Simulation summary

SnCSi4 (P1)
functional: r2SCAN meta-GGA
remark: doubtful: it includes the strain energy of another functional's geometry
energy of mixing ΔE_mix (reference states: SnSi₂ and CSi₂, both in space group Cm): 48.42 meV/atom